HSE06 gives Fe$_6$PdPt$_3$Ni$_4$ (P1) (remark: doubtful: it includes the strain energy of another functional's geometry) a ΔH$_{mix}$ relative to Fe$_3$Pt$_2$Ni$_2$ (C2/m) and Fe$_3$Pd$_2$Ni$_2$ (C2/m) of -8.44 meV per atom.